bare Cu(111) versus amorphous HfO2 with 6.7 OH per nm², initial uptake of tetrakis(tert-butoxo)hafnium after the inhibitor trimethoxy(propyl)silane (100 Pa; a full layer wherever it stays), precursor at 10 Pa by transition-state theory on optB88-vdW//r²SCAN+rVV10 (no better than guessing on published processes) (remark: r2SCAN+rVV10 missed its lab check on sticking probabilities; first steps on ideal surfaces, not a film's selectivity; one patch of a glass that a learned potential made; this approach missed its lab check on selectivity) => orders of magnitude by which uptake on Cu(111) is faster than on HfO₂ at 150 °C 35.7